Simulation summary

* ordered Ba0.5Sr0.5O2 (space group Cmmm, no. 65): DFT-HSE06 calculated bandgap energy 4.25 eV
* (100) Ca1 Cd3 S4 surface (space group P-43m, no. 215): r2SCAN+rVV10 γ_surf 0.72 J/m2
* Bi5 La1 O9 (space group Cm, no. 8): r2SCAN+rVV10 net magnetization 0.00 μB/atom
* O20 Sn3 Ti7 (space group Cmmm, no. 65), Mo(Sn): the study of a defect in HSE06 (with r2SCAN's lattice and size correction) donor level below the CBM (HSE06) 0.72 eV, deepest defect level from the nearest band edge (HSE06) 1.20 eV
* CaB6 (calcium boride) (space group Pm-3m, no. 221), (110) facet: DFT-PBEsol γ_surf 2.38 J/m2
* N6 Zr5 (space group C2/m, no. 12): DFT-r2SCAN direction-averaged CLTE at room temperature (full QHA with r2SCAN) 8.2 ×10⁻⁶ K⁻¹, fraction of the positive contribution to thermal expansion canceled by modes with negative Grüneisen parameters at room temperature (r2SCAN) 0.00 %
* La3 Sn1 (space group Pm-3m, no. 221): DFT-r2SCAN (remark: the magnetic order is undecided) net magnetization 0.21 μB/atom
* Ba3Sn2 (space group P4/mbm), (301) surface: r2SCAN+rVV10 workfunction 2.67 eV